substitutional yttrium (Y_Al) near the interface in an amorphous Al2O3-on-In3GaZn2O8 stack, both layers amorphous, 0.5 Å from interface 1 in a-In3GaZn2O8, coordinated by 5 O by HSE06 (remark: one site in one model; shallow levels aren't counted) => stable charge state across the a-In3GaZn2O8 band gap 0.00 e
substitutional hafnium (Hf_In) near the interface in an amorphous HfO2-on-In3GaZn2O8 stack, both layers amorphous, 3.1 Å into the a-In3GaZn2O8 from interface 1 by TASK (remark: one site in one model; shallow levels aren't counted) => stable charge state across the a-In3GaZn2O8 band gap 1 e